Relaxed structures from a DFT study of the reaction Zr-O-H* + Sn(NMe2)4 → Zr-O-Sn(NMe2)3* + HNMe2 (next cycle's ligand exchange; following O-H* + ZrCl4 → O-ZrCl3* + HCl and then O-ZrCl3* + H2O → O-ZrCl2(OH)* + HCl and then O-ZrCl2(OH)* + H2O → O-ZrCl(OH)2* + HCl and then O-ZrCl(OH)2* + H2O → O-Zr(OH)3* + HCl; the grafted Zr is bonded to one O and one OH of the surface) on α-cristobalite SiO2(101) with 4.9 single silanols per nm²

They can include metastable forms, forms that only their symmetry keeps from distorting, and reference structures, such as a clean host or a free molecule. Many lattices were held, and may come from another functional. Learned potentials proposed many of the starting structures, and made any amorphous part.

A slab (18 H, 67 O, 32 Si and 1 Zr atoms), relaxed in r2SCAN+rVV10 with the first 40 atoms held:
118
Lattice="12.8567 0 0 -2.0524 12.6918 0 0 0 30" pbc="T T F"
H 7.08 2.814 6
H 3.353 5.987 6
H -0.375 9.16 6
H 8.755 12.333 6
H 1.73 0.184 6.474
H 10.859 3.357 6.474
H 7.132 6.53 6.474
H 3.405 9.703 6.474
O 5.86 1.102 7.332
O 2.133 4.275 7.332
O 11.262 7.448 7.332
O 7.535 10.621 7.332
Si 6.589 2.542 7.355
Si 2.862 5.715 7.355
Si -0.866 8.888 7.355
Si 8.264 12.061 7.355
Si 2.254 0.294 7.843
O 9.266 0.518 7.774
Si 11.383 3.467 7.843
O 5.539 3.691 7.774
Si 7.656 6.64 7.843
O 1.812 6.864 7.774
Si 3.929 9.813 7.843
O 10.942 10.037 7.774
O 0 2.816 7.898
O 9.129 5.989 7.898
O 5.402 9.162 7.898
O 1.675 12.335 7.898
Si 5.232 0.017 8.345
O 2.383 1.84 8.29
Si 1.505 3.19 8.345
O 11.512 5.013 8.29
Si 10.634 6.363 8.345
O 7.785 8.186 8.29
Si 6.907 9.536 8.345
O 4.058 11.358 8.29
O 7.806 2.577 8.414
O 4.078 5.75 8.414
O 0.351 8.923 8.414
O 9.48 12.096 8.414
Si 9.109 1.721 8.849
Si 1.649 8.063 8.849
Si 10.78 11.238 8.849
O 10.409 2.677 8.865
Si 5.377 4.893 8.853
O 6.68 5.849 8.865
O 2.952 9.021 8.868
O -0.773 12.192 8.866
O 5.244 0.661 9.828
O 1.547 3.841 9.818
O 10.641 7.012 9.824
O 6.925 10.156 9.837
O 8.946 1.133 10.348
O 5.184 4.314 10.349
O 1.442 7.457 10.33
O 10.571 10.663 10.342
O 0.111 2.164 11.223
Si 4.584 0.423 11.279
Si 0.883 3.588 11.261
O 9.197 5.378 11.275
Si 9.995 6.788 11.285
O 5.47 8.524 11.312
Si 6.294 9.912 11.297
O 1.772 11.688 11.263
O -0.146 4.786 11.594
O 8.994 8.003 11.643
O 5.29 11.144 11.639
O 3.582 1.625 11.654
Si 9.462 1.385 11.864
Si 5.688 4.523 11.876
Si 1.949 7.656 11.854
Si -1.755 10.867 11.858
O -0.294 10.206 12.031
O 10.919 0.754 12.136
O 7.153 3.879 12.088
O 3.416 7.021 12.065
O 9.565 2.951 12.215
O 2.095 9.227 12.204
O -1.599 12.434 12.224
O 5.819 6.087 12.254
Si 1.24 10.594 12.343
O 5.78 0.445 12.384
Si 12.476 1.117 12.364
O 2.036 3.61 12.393
Si 8.684 4.3 12.375
O 11.178 6.784 12.386
Si 4.942 7.435 12.405
O 7.452 9.954 12.422
Si -0.371 5.907 12.746
Si 5.08 12.331 12.701
O 8.398 0.619 12.828
Si 3.36 2.769 12.794
O 4.648 3.749 12.844
O 0.907 6.899 12.832
Si 8.8 9.126 12.804
O 10.06 10.135 12.846
O -0.139 1.789 13.829
O 1.481 11.189 13.818
O 8.813 4.903 13.873
O 5.194 7.998 13.897
H 0.771 1.754 14.163
O 3.02 2.127 14.237
H 9.7 5.114 14.193
O -0.703 5.185 14.165
O 4.769 11.662 14.193
H -0.379 4.285 14.289
O 8.661 8.488 14.281
H 7.888 7.936 14.443
H 4.593 8.596 14.394
H 5.303 10.898 14.456
H 3.718 1.633 14.725
Zr 2.69 11.394 15.346
O 4.986 0.685 15.501
H 5.758 1.255 15.507
O 3.838 9.712 15.536
H 3.595 9.109 16.247
O 1.621 11.052 16.907
H 1.079 11.306 17.652

A slab (8 C, 42 H, 4 N, 67 O, 32 Si, 1 Sn and 1 Zr atoms), relaxed in r2SCAN+rVV10 with the first 40 atoms held:
155
Lattice="12.8567 0 0 -2.0524 12.6918 0 0 0 30" pbc="T T F"
H 7.08 2.814 6
H 3.353 5.987 6
H -0.375 9.16 6
H 8.755 12.333 6
H 1.73 0.184 6.474
H 10.859 3.357 6.474
H 7.132 6.53 6.474
H 3.405 9.703 6.474
O 5.86 1.102 7.332
O 2.133 4.275 7.332
O 11.262 7.448 7.332
O 7.535 10.621 7.332
Si 6.589 2.542 7.355
Si 2.862 5.715 7.355
Si -0.866 8.888 7.355
Si 8.264 12.061 7.355
Si 2.254 0.294 7.843
O 9.266 0.518 7.774
Si 11.383 3.467 7.843
O 5.539 3.691 7.774
Si 7.656 6.64 7.843
O 1.812 6.864 7.774
Si 3.929 9.813 7.843
O 10.942 10.037 7.774
O 0 2.816 7.898
O 9.129 5.989 7.898
O 5.402 9.162 7.898
O 1.675 12.335 7.898
Si 5.232 0.017 8.345
O 2.383 1.84 8.29
Si 1.505 3.19 8.345
O 11.512 5.013 8.29
Si 10.634 6.363 8.345
O 7.785 8.186 8.29
Si 6.907 9.536 8.345
O 4.058 11.358 8.29
O 7.806 2.577 8.414
O 4.078 5.75 8.414
O 0.351 8.923 8.414
O 9.48 12.096 8.414
Si 1.651 8.064 8.847
Si 10.778 11.239 8.847
Si 9.108 1.719 8.854
O 10.408 2.677 8.867
Si 5.376 4.891 8.855
O 6.681 5.846 8.867
O 2.953 9.021 8.868
O -0.773 12.191 8.868
O 5.259 0.693 9.812
O 1.542 3.833 9.823
O 10.647 6.992 9.835
O 6.917 10.162 9.836
O 5.175 4.31 10.35
O 1.451 7.456 10.33
O 10.553 10.663 10.338
O 8.95 1.132 10.357
O 0.117 2.142 11.233
O 1.821 11.662 11.168
Si 4.603 0.412 11.257
Si 0.893 3.566 11.269
O 9.234 5.34 11.304
Si 10.019 6.756 11.302
O 5.54 8.477 11.317
Si 6.317 9.892 11.307
O -0.137 4.759 11.619
O 3.571 1.582 11.657
O 9.014 7.965 11.669
O 5.283 11.085 11.689
Si 1.98 7.661 11.845
Si -1.734 10.852 11.84
Si 9.454 1.35 11.883
Si 5.687 4.489 11.878
O -0.261 10.21 11.961
O 10.921 0.731 12.149
O 7.157 3.846 12.063
O 3.445 7.025 12.055
O 2.113 9.228 12.203
O -1.597 12.411 12.241
O 9.557 2.912 12.261
O 5.824 6.043 12.283
Si 1.275 10.613 12.284
O 5.797 0.442 12.357
Si 12.478 1.096 12.373
O 2.049 3.587 12.396
Si 8.679 4.266 12.388
O 11.206 6.764 12.405
Si 4.976 7.412 12.417
O 7.506 9.958 12.401
Si 5.06 12.293 12.728
O 8.399 0.563 12.84
Si 3.362 2.725 12.798
O 4.658 3.696 12.845
Si -0.332 5.896 12.757
O 0.942 6.894 12.827
Si 8.831 9.112 12.806
O 10.123 10.084 12.852
O 1.494 11.278 13.722
O -0.126 1.762 13.842
O 8.77 4.874 13.89
O 5.216 7.989 13.902
H 0.801 1.768 14.134
O 2.996 2.089 14.237
H 9.641 5.142 14.206
O -0.609 5.203 14.204
O 4.698 11.653 14.221
H -0.362 4.274 14.292
O 8.66 8.496 14.294
H 4.562 8.551 14.405
H -0.22 9.469 14.35
H 7.831 8.031 14.457
H 5.125 10.811 14.45
H 3.647 1.513 14.713
H 0.919 8.293 15.031
C 0.156 9.034 15.28
O 3.705 9.553 15.368
Zr 2.607 11.225 15.38
H -0.623 11.546 15.414
O 4.776 0.554 15.573
H 5.549 1.121 15.631
H -0.684 8.531 15.773
N 0.725 10.085 16.139
H 2.617 6.732 16.337
H 3.601 9.046 16.265
C -0.307 11.117 16.373
H 0.618 6.454 16.796
H 11.728 6.623 16.911
H -1.196 10.698 16.863
H 0.092 11.92 17.003
H 4.21 6.563 17.071
C 3.178 6.881 17.264
C -0.199 6.594 17.502
O 2.64 11.11 17.494
N 3.182 8.296 17.634
H 2.758 6.225 18.039
Sn 1.364 9.266 18.029
H -0.25 5.692 18.136
H 2.825 11.855 18.07
N -0.035 7.786 18.31
H 10.732 8.141 18.417
H 5.158 8.297 18.356
C 4.147 8.544 18.707
H 4.135 9.601 18.985
C -1.239 8.06 19.071
H 1.085 12.182 19.3
H 3.949 7.94 19.605
H -1.143 8.99 19.634
H 11.413 7.248 19.788
N 1.058 10.149 19.839
C 1.36 11.529 20.132
H 2.422 11.711 20.384
H 0.996 8.258 20.752
C 1.211 9.299 21.006
H 0.772 11.855 21.001
H 2.227 9.345 21.436
H 0.508 9.602 21.796

A slab (8 C, 42 H, 4 N, 67 O, 32 Si, 1 Sn and 1 Zr atoms), relaxed in r2SCAN+rVV10 with the first 40 atoms held:
155
Lattice="12.8567 0 0 -2.0524 12.6918 0 0 0 30" pbc="T T F"
H 7.08 2.814 6
H 3.353 5.987 6
H -0.375 9.16 6
H 8.755 12.333 6
H 1.73 0.184 6.474
H 10.859 3.357 6.474
H 7.132 6.53 6.474
H 3.405 9.703 6.474
O 5.86 1.102 7.332
O 2.133 4.275 7.332
O 11.262 7.448 7.332
O 7.535 10.621 7.332
Si 6.589 2.542 7.355
Si 2.862 5.715 7.355
Si -0.866 8.888 7.355
Si 8.264 12.061 7.355
Si 2.254 0.294 7.843
O 9.266 0.518 7.774
Si 11.383 3.467 7.843
O 5.539 3.691 7.774
Si 7.656 6.64 7.843
O 1.812 6.864 7.774
Si 3.929 9.813 7.843
O 10.942 10.037 7.774
O 0 2.816 7.898
O 9.129 5.989 7.898
O 5.402 9.162 7.898
O 1.675 12.335 7.898
Si 5.232 0.017 8.345
O 2.383 1.84 8.29
Si 1.505 3.19 8.345
O 11.512 5.013 8.29
Si 10.634 6.363 8.345
O 7.785 8.186 8.29
Si 6.907 9.536 8.345
O 4.058 11.358 8.29
O 7.806 2.577 8.414
O 4.078 5.75 8.414
O 0.351 8.923 8.414
O 9.48 12.096 8.414
Si 1.649 8.062 8.847
Si 10.778 11.239 8.846
Si 9.108 1.72 8.851
O 10.408 2.678 8.865
Si 5.376 4.891 8.855
O 6.681 5.845 8.865
O 2.952 9.019 8.866
O -0.773 12.191 8.867
O 5.262 0.696 9.807
O 1.558 3.836 9.82
O 10.659 6.998 9.831
O 6.902 10.154 9.84
O 8.957 1.129 10.35
O 5.171 4.31 10.347
O 1.443 7.447 10.325
O 10.547 10.663 10.335
O 0.141 2.132 11.213
O 1.85 11.649 11.169
Si 4.619 0.406 11.256
Si 0.913 3.556 11.265
O 9.232 5.349 11.28
Si 10.029 6.757 11.295
Si 6.32 9.898 11.324
O 5.542 8.484 11.361
O -0.125 4.744 11.611
O 3.573 1.565 11.655
O 9.032 7.968 11.666
O 5.298 11.095 11.722
Si 1.984 7.646 11.836
Si -1.721 10.847 11.83
Si 9.471 1.362 11.87
Si 5.691 4.483 11.872
O -0.249 10.2 11.926
O 7.165 3.841 12.035
O 3.447 7.004 12.03
O 10.938 0.74 12.131
O 9.582 2.928 12.23
O 2.117 9.212 12.196
O -1.583 12.406 12.234
O 5.819 0.46 12.345
O 5.826 6.035 12.288
Si 1.283 10.599 12.274
Si 12.496 1.093 12.357
O 2.063 3.571 12.399
Si 8.684 4.269 12.361
O 11.213 6.745 12.401
Si 4.968 7.4 12.438
O 7.529 9.965 12.395
Si -0.324 5.878 12.748
Si 5.081 12.319 12.749
O 8.419 0.594 12.836
Si 3.377 2.705 12.801
O 4.671 3.681 12.84
O 0.949 6.877 12.826
Si 8.848 9.116 12.801
O 10.147 10.079 12.853
O 1.467 11.255 13.719
O -0.107 1.77 13.822
O 8.765 4.875 13.865
O 5.159 7.931 13.943
H 0.819 1.769 14.119
O 3.019 2.07 14.242
H 9.633 5.145 14.187
O -0.596 5.173 14.194
H -0.377 4.234 14.257
O 8.676 8.495 14.289
O 4.739 11.742 14.258
H 4.546 8.589 14.409
H -0.295 9.46 14.415
H 7.838 8.045 14.451
H 4.985 10.819 14.475
H 3.66 1.49 14.733
H 0.906 8.278 14.96
C 0.143 8.982 15.296
O 3.738 9.626 15.281
Zr 2.629 11.173 15.35
H -0.61 11.501 15.554
O 4.731 0.522 15.658
H 5.5 1.087 15.768
H -0.657 8.432 15.808
H 3.211 6.779 16.181
N 0.742 10.003 16.169
H 1.151 6.45 16.438
C -0.285 11.018 16.485
H -0.573 6.345 16.743
H 3.785 8.915 16.665
H -1.171 10.573 16.958
H 4.725 6.658 17.08
H 0.123 11.789 17.147
C 0.412 6.359 17.232
C 3.666 6.923 17.161
N 3.546 8.341 17.547
O 2.735 11 17.534
H 0.552 5.373 17.704
H 3.18 6.278 17.895
Sn 1.552 9.178 17.969
H 2.645 11.793 18.069
N 0.52 7.417 18.221
H 5.502 8.489 18.324
H 11.273 7.442 18.529
C 4.473 8.676 18.645
H 4.364 9.729 18.903
C -0.639 7.405 19.098
H 4.258 8.056 19.52
H 1.006 11.893 19.453
H -0.661 6.48 19.695
H -0.625 8.252 19.785
N 1.273 9.846 19.872
C 1.412 11.239 20.23
H 2.456 11.544 20.433
H 1.578 7.918 20.654
C 1.636 8.964 20.965
H 0.838 11.444 21.145
H 2.658 9.154 21.34
H 0.949 9.099 21.814

A slab (8 C, 42 H, 4 N, 67 O, 32 Si, 1 Sn and 1 Zr atoms), relaxed in r2SCAN+rVV10 with the first 40 atoms held:
155
Lattice="12.8567 0 0 -2.0524 12.6918 0 0 0 30" pbc="T T F"
H 7.08 2.814 6
H 3.353 5.987 6
H -0.375 9.16 6
H 8.755 12.333 6
H 1.73 0.184 6.474
H 10.859 3.357 6.474
H 7.132 6.53 6.474
H 3.405 9.703 6.474
O 5.86 1.102 7.332
O 2.133 4.275 7.332
O 11.262 7.448 7.332
O 7.535 10.621 7.332
Si 6.589 2.542 7.355
Si 2.862 5.715 7.355
Si -0.866 8.888 7.355
Si 8.264 12.061 7.355
Si 2.254 0.294 7.843
O 9.266 0.518 7.774
Si 11.383 3.467 7.843
O 5.539 3.691 7.774
Si 7.656 6.64 7.843
O 1.812 6.864 7.774
Si 3.929 9.813 7.843
O 10.942 10.037 7.774
O 0 2.816 7.898
O 9.129 5.989 7.898
O 5.402 9.162 7.898
O 1.675 12.335 7.898
Si 5.232 0.017 8.345
O 2.383 1.84 8.29
Si 1.505 3.19 8.345
O 11.512 5.013 8.29
Si 10.634 6.363 8.345
O 7.785 8.186 8.29
Si 6.907 9.536 8.345
O 4.058 11.358 8.29
O 7.806 2.577 8.414
O 4.078 5.75 8.414
O 0.351 8.923 8.414
O 9.48 12.096 8.414
Si 1.65 8.063 8.847
Si 10.778 11.238 8.849
Si 9.109 1.721 8.851
O 10.408 2.679 8.867
Si 5.376 4.892 8.856
O 6.682 5.846 8.866
O 2.952 9.022 8.867
O -0.774 12.191 8.867
O 5.247 0.669 9.825
O 1.538 3.832 9.824
O 10.636 7.003 9.829
O 6.939 10.172 9.827
O 1.451 7.45 10.325
O 10.557 10.657 10.339
O 8.95 1.138 10.353
O 5.176 4.322 10.355
O 0.096 2.166 11.241
O 1.744 11.696 11.214
Si 4.572 0.421 11.269
Si 0.879 3.585 11.271
O 9.192 5.364 11.282
Si 9.986 6.776 11.286
O 5.497 8.502 11.259
Si 6.293 9.908 11.276
O -0.146 4.787 11.607
O 8.981 7.99 11.644
O 5.273 11.126 11.612
O 3.581 1.63 11.651
Si 1.956 7.678 11.845
Si 9.445 1.375 11.879
Si 5.667 4.526 11.887
Si 11.091 10.861 11.854
O -0.306 10.201 12.025
O 7.133 3.881 12.1
O 3.421 7.047 12.081
O 10.906 0.758 12.165
O 9.536 2.939 12.246
O 2.088 9.25 12.175
O -1.618 12.426 12.222
O 5.808 6.087 12.273
Si 1.229 10.616 12.32
O 5.762 0.422 12.381
Si 12.467 1.112 12.38
O 2.028 3.604 12.407
Si 8.663 4.296 12.385
O 11.165 6.778 12.395
Si 4.957 7.459 12.393
O 7.448 9.959 12.406
Si -0.368 5.922 12.744
Si 5.058 12.303 12.686
O 8.377 0.59 12.824
Si 3.352 2.756 12.807
O 0.9 6.926 12.817
Si 8.787 9.123 12.793
O 4.627 3.755 12.856
O 10.055 10.121 12.851
O 5.223 8.101 13.847
O 1.481 11.24 13.772
O -0.124 1.763 13.851
O 8.794 4.92 13.879
H 0.8 1.75 14.149
O 3.001 2.099 14.237
H 9.687 5.126 14.185
O -0.675 5.227 14.185
O 4.76 11.574 14.159
H -0.322 4.341 14.33
O 8.619 8.478 14.271
H 5.212 10.724 14.287
H 7.879 7.867 14.361
H 4.501 8.58 14.4
H 3.635 1.505 14.716
H 2.026 6.134 14.994
H 1.064 8.451 14.982
H 3.705 6.663 15.126
H -0.293 9.593 15.063
O 3.64 9.394 15.302
Zr 2.748 11.19 15.311
O 4.68 0.507 15.65
C 2.896 6.174 15.669
C 0.434 9.029 15.661
H 3.204 5.132 15.86
H 5.26 1.108 16.124
H 5.523 6.777 16.224
H -0.119 8.325 16.296
H 5.596 9.075 16.532
N 1.259 9.937 16.473
H 0.578 6.194 16.858
N 2.599 6.854 16.914
H -0.42 11.159 16.864
H 6.957 7.14 17.217
C 5.862 7.163 17.184
Sn 3.046 8.824 17.243
O 3.65 11.001 17.297
N 5.366 8.538 17.367
C 0.403 10.672 17.406
C 1.43 6.282 17.554
H 1.645 5.266 17.925
H 0.97 11.453 17.92
H 5.462 6.53 17.978
H 3.441 11.553 18.055
H -0.036 10.011 18.166
H 1.112 6.888 18.408
C 5.977 9.188 18.536
H 7.069 9.186 18.455
H 5.613 10.212 18.606
N 2.736 8.793 19.279
H 3.332 6.782 19.374
H 5.688 8.643 19.435
H 2.199 10.804 19.578
C 3.159 7.634 20.035
C 2.646 9.963 20.113
H 3.623 10.294 20.518
H 4.086 7.816 20.61
H 2.392 7.338 20.769
H 1.997 9.767 20.981

A slab (8 C, 42 H, 4 N, 67 O, 32 Si, 1 Sn and 1 Zr atoms), relaxed in r2SCAN+rVV10 with the first 40 atoms held:
155
Lattice="12.8567 0 0 -2.0524 12.6918 0 0 0 30" pbc="T T F"
H 7.08 2.814 6
H 3.353 5.987 6
H -0.375 9.16 6
H 8.755 12.333 6
H 1.73 0.184 6.474
H 10.859 3.357 6.474
H 7.132 6.53 6.474
H 3.405 9.703 6.474
O 5.86 1.102 7.332
O 2.133 4.275 7.332
O 11.262 7.448 7.332
O 7.535 10.621 7.332
Si 6.589 2.542 7.355
Si 2.862 5.715 7.355
Si -0.866 8.888 7.355
Si 8.264 12.061 7.355
Si 2.254 0.294 7.843
O 9.266 0.518 7.774
Si 11.383 3.467 7.843
O 5.539 3.691 7.774
Si 7.656 6.64 7.843
O 1.812 6.864 7.774
Si 3.929 9.813 7.843
O 10.942 10.037 7.774
O 0 2.816 7.898
O 9.129 5.989 7.898
O 5.402 9.162 7.898
O 1.675 12.335 7.898
Si 5.232 0.017 8.345
O 2.383 1.84 8.29
Si 1.505 3.19 8.345
O 11.512 5.013 8.29
Si 10.634 6.363 8.345
O 7.785 8.186 8.29
Si 6.907 9.536 8.345
O 4.058 11.358 8.29
O 7.806 2.577 8.414
O 4.078 5.75 8.414
O 0.351 8.923 8.414
O 9.48 12.096 8.414
Si 9.108 1.72 8.853
O 10.408 2.678 8.866
Si 5.378 4.892 8.851
O 6.679 5.851 8.865
Si 1.651 8.063 8.854
O 2.954 9.02 8.865
Si 10.779 11.237 8.855
O -0.775 12.193 8.866
O 5.223 0.67 9.821
O 1.521 3.839 9.819
O 10.665 7.025 9.814
O 6.915 10.183 9.826
O 5.201 4.307 10.347
O 1.473 7.457 10.341
O 10.566 10.659 10.348
O 8.939 1.15 10.36
O 9.184 5.366 11.193
Si 9.975 6.781 11.244
Si 4.549 0.458 11.275
O 0.084 2.178 11.256
Si 0.855 3.605 11.264
O 5.435 8.555 11.26
Si 6.246 9.957 11.269
O 1.721 11.734 11.271
O 3.558 1.682 11.625
O -0.18 4.809 11.58
O 8.951 7.986 11.571
O 5.243 11.176 11.619
Si 9.417 1.387 11.891
Si 5.665 4.541 11.88
Si 1.923 7.711 11.878
Si 11.069 10.86 11.878
O -0.325 10.233 12.089
O 10.88 0.783 12.183
O 9.521 2.959 12.249
O 7.142 3.945 12.156
O 5.792 6.118 12.215
O 3.393 7.096 12.172
O 2.052 9.28 12.19
Si 8.691 4.338 12.35
O -1.674 12.426 12.252
O 5.758 0.511 12.361
Si 12.443 1.13 12.398
O 2.011 3.662 12.389
O 11.121 6.791 12.385
Si 4.94 7.477 12.369
O 7.408 9.968 12.397
Si 1.215 10.657 12.393
Si -0.405 5.931 12.728
Si 8.731 9.096 12.732
Si 5.011 12.339 12.717
O 8.351 0.612 12.84
Si 3.325 2.797 12.791
O 4.614 3.788 12.845
O 0.86 6.932 12.824
O 10.007 10.082 12.834
O 8.95 5.051 13.799
O 1.473 11.259 13.84
O -0.147 1.793 13.863
O 5.21 8.116 13.856
H 9.868 5.019 14.112
O -0.772 5.207 14.145
H 6.138 8.112 14.14
O 8.364 8.348 14.138
H 0.775 1.771 14.17
O 2.968 2.147 14.217
O 4.672 11.628 14.169
H -0.343 4.365 14.338
H 8.739 7.469 14.276
H 4.964 10.711 14.282
H 3.65 1.591 14.705
H 6.772 3.897 14.838
H 8.757 2.552 14.867
H 5.651 1.178 15.144
H 3.899 8.893 15.081
O 4.816 0.749 15.44
O 3.374 9.582 15.502
Zr 2.552 11.36 15.542
C 6.495 3.511 15.825
C 8.491 2.181 15.863
H 5.401 3.49 15.882
H 8.909 1.176 15.958
N 7.039 2.158 15.989
H 5.875 11.853 16.31
H 8.982 2.839 16.598
H 6.872 4.224 16.576
O 1.071 11.257 16.807
H 2.951 2.581 16.939
H 0.188 10.89 16.859
H 5.434 10.281 17.005
C 5.433 11.364 17.18
H 3.013 0.879 17.448
N 4.045 11.823 17.385
Sn 6.133 1.249 17.632
C 3.144 1.907 17.789
H 4.431 4.224 18.128
H 6.058 11.57 18.06
H 9.187 1.282 18.25
N 4.456 2.1 18.382
H 3.497 10.102 18.477
H 2.379 2.109 18.553
C 3.543 11.187 18.623
C 4.62 3.452 18.893
H 2.538 11.545 18.852
C 8.782 1.301 19.262
N 7.349 1.487 19.26
H 5.629 3.602 19.287
H 4.209 11.397 19.471
H 3.909 3.627 19.714
H 9.079 0.359 19.758
H 9.286 2.117 19.805
C 6.798 1.43 20.598
H 5.708 1.501 20.575
H 7.066 0.493 21.117
H 7.18 2.259 21.217

A slab (8 C, 42 H, 4 N, 67 O, 32 Si, 1 Sn and 1 Zr atoms), relaxed in r2SCAN+rVV10 with the first 40 atoms held:
155
Lattice="12.8567 0 0 -2.0524 12.6918 0 0 0 30" pbc="T T F"
H 7.08 2.814 6
H 3.353 5.987 6
H -0.375 9.16 6
H 8.755 12.333 6
H 1.73 0.184 6.474
H 10.859 3.357 6.474
H 7.132 6.53 6.474
H 3.405 9.703 6.474
O 5.86 1.102 7.332
O 2.133 4.275 7.332
O 11.262 7.448 7.332
O 7.535 10.621 7.332
Si 6.589 2.542 7.355
Si 2.862 5.715 7.355
Si -0.866 8.888 7.355
Si 8.264 12.061 7.355
Si 2.254 0.294 7.843
O 9.266 0.518 7.774
Si 11.383 3.467 7.843
O 5.539 3.691 7.774
Si 7.656 6.64 7.843
O 1.812 6.864 7.774
Si 3.929 9.813 7.843
O 10.942 10.037 7.774
O 0 2.816 7.898
O 9.129 5.989 7.898
O 5.402 9.162 7.898
O 1.675 12.335 7.898
Si 5.232 0.017 8.345
O 2.383 1.84 8.29
Si 1.505 3.19 8.345
O 11.512 5.013 8.29
Si 10.634 6.363 8.345
O 7.785 8.186 8.29
Si 6.907 9.536 8.345
O 4.058 11.358 8.29
O 7.806 2.577 8.414
O 4.078 5.75 8.414
O 0.351 8.923 8.414
O 9.48 12.096 8.414
Si 9.108 1.72 8.852
O 10.408 2.677 8.866
Si 5.378 4.894 8.854
O 6.681 5.848 8.865
Si 1.649 8.063 8.85
O 2.952 9.02 8.866
Si 10.782 11.238 8.852
O -0.774 12.196 8.865
O 5.236 0.661 9.825
O 1.534 3.85 9.814
O 10.63 7.007 9.827
O 6.94 10.168 9.827
O 1.442 7.458 10.332
O 10.596 10.662 10.349
O 8.939 1.137 10.355
O 5.189 4.329 10.356
O 0.068 2.2 11.223
Si 4.567 0.453 11.277
Si 0.854 3.618 11.251
O 9.178 5.391 11.292
Si 9.975 6.804 11.286
O 5.455 8.536 11.266
Si 6.271 9.93 11.27
O 1.735 11.731 11.297
O 3.582 1.683 11.613
O -0.167 4.825 11.575
O 8.978 8.027 11.63
O 5.262 11.166 11.571
Si 9.428 1.381 11.882
Si 5.664 4.559 11.888
Si 1.934 7.689 11.857
Si -1.76 10.892 11.874
O 7.123 3.913 12.139
O 3.399 7.053 12.091
O -0.304 10.249 12.117
O 10.895 0.778 12.167
O 9.515 2.949 12.235
O 2.077 9.259 12.184
O -1.625 12.466 12.217
O 5.8 6.124 12.261
O 5.772 0.485 12.37
Si 12.453 1.148 12.369
O 2.003 3.642 12.387
Si 8.663 4.315 12.392
O 11.153 6.807 12.396
Si 4.928 7.481 12.393
O 7.415 9.972 12.412
Si 1.244 10.632 12.398
Si -0.386 5.936 12.739
Si 5.039 12.318 12.672
O 8.372 0.589 12.837
Si 3.333 2.801 12.769
O 4.605 3.801 12.848
O 0.885 6.933 12.835
Si 8.77 9.153 12.787
O 10.027 10.164 12.842
O -0.136 1.821 13.832
O 8.826 4.917 13.892
O 5.197 8.114 13.854
O 1.542 11.195 13.867
H 0.788 1.801 14.131
O 4.705 11.553 14.112
O 2.989 2.123 14.193
O -0.708 5.197 14.155
H 9.715 5.177 14.17
H -0.393 4.29 14.257
O 8.617 8.503 14.262
H 5.205 10.735 14.261
H 7.801 8.017 14.423
H 4.516 8.59 14.4
H 3.685 1.565 14.635
H 5.743 1.259 15.233
H 6.635 4.126 15.187
O 4.925 0.727 15.376
O 3.626 9.517 15.444
Zr 2.711 11.373 15.473
H 8.708 3.03 15.68
H 5.1 3.474 15.779
C 6.149 3.64 16.041
H 3.237 8.85 16.019
H 5.958 12.333 16.097
N 6.822 2.364 16.311
H 5.808 10.614 16.52
H 3.273 2.538 16.649
C 8.243 2.594 16.572
H 8.753 1.655 16.8
H 6.192 4.342 16.889
H 0.426 10.961 16.928
O 1.37 11.109 16.859
C 5.687 11.639 16.894
H 2.493 1.002 17.06
N 4.285 11.845 17.307
H 8.419 3.288 17.411
C 2.949 1.914 17.48
H 6.389 11.768 17.725
Sn 5.912 1.198 17.776
H 2.161 2.459 18.019
H 4.157 9.925 18.173
N 4.037 1.641 18.398
C 4 10.971 18.463
H 2.961 11.089 18.774
H 4.658 11.188 19.313
H 1.028 12.666 19.336
H 8.376 0.033 19.47
H 8.99 1.698 19.456
C 3.579 0.927 19.581
N 6.858 1.488 19.581
C 8.204 1.036 19.861
H 7.31 3.565 19.862
H 5.59 3.12 19.976
H 2.854 1.549 20.125
C 6.606 2.782 20.196
H 4.417 0.721 20.252
H 8.358 0.987 20.95
H 6.707 2.705 21.289
